DFT results

When Ta<sub>4</sub>Ru (space group C2/m) is calculated with HISS, the calculated bandgap energy is 0.0 eV.
We ran DFT-HSE06 on the (100) surface of CaMg2Ir (space group Cmcm) (10.6 Å film) and found that its calculated bandgap energy is 0.0 eV.